| compound | case | theory | net magnetic moment of the defect with charge -1 [μB] | net magnetic moment of the defect with charge -2 [μB] |
|---|---|---|---|---|
| zincblende silicon carbide | Be_Si defect | HSE06 | 1 | 0 |